Calculated properties

r2SCAN meta-GGA gives Ti5NiSb2 in I4/mcm a mass density of 6.51 g/cm3, an E_compound − E_competing phases of 15 meV/atom, an E_coh per atom of 4.65 eV/atom and a DOS(EF) of 0.90 per eV per atom.
r2SCAN meta-GGA gives monoclinic Na₂(NO₃)I in #13 a mass density of 2.99 g/cm3, an E_compound − E_competing phases of 29 meV/atom and an E_coh per atom of 3.50 eV/atom.
r2SCAN meta-GGA gives monoclinic La(OH)₂Br in #11 a mass density of 4.91 g/cm3, an E_compound − E_competing phases of -48 meV/atom and an E_coh per atom of 4.82 eV/atom.
r2SCAN meta-GGA predicts that Na3Y2Th in P-3m1 has a mass density of 3.85 g/cm3 and an E_coh per atom of 2.82 eV/atom.
r2SCAN meta-GGA predicts that hexagonal TiRuP in #189 has a mass density of 7.29 g/cm3, an E_compound − E_competing phases of 12 meV/atom, an E_coh per atom of 5.89 eV/atom and a DOS(EF) of 0.90 per eV per atom.
r2SCAN+U predicts that LiNbO3-type lead nickelate has a mass density of 8.81 g/cm3 and an E_compound − E_competing phases of -19 meV/atom.
r2SCAN meta-GGA predicts that tetragonal BaRh₄Al₂As₂ in #139 has a mass density of 7.82 g/cm3, an E_coh per atom of 5.07 eV/atom and a DOS(EF) of 0.33 per eV per atom.
In experiments on Tb3CuSnS7 (P63), the density is 5.79 g/cm³ (hexagonal, calculated from X-ray cell). r2SCAN meta-GGA gives hexagonal Tb₃CuSnS₇ in #173 a mass density of 5.70 g/cm3 and an E_compound − E_competing phases of 1 meV/atom.